1. GeTiO4 (space group P2_1, No. 4): DFT (PBEsol) theoretical Eg (direct) 3.866 eV
2. Ag-Cu-Al compound AgCuAl (space group P3m1, No. 156): PET-OMat-S (machine-learned potential) (remark: without LO-TO splitting) highest optical phonon frequency at Γ 309 1/cm
3. In3Ga (space group Fm-3m): DFT (PBEsol) E_f 0.06 eV per atom
4. BeHgZn2Te4 (beryllium mercury zinc telluride) (space group C2, No. 5), +2.4% biaxial strain in the (001) plane: DFT (PBEsol) theoretical Eg (direct) 0.666 eV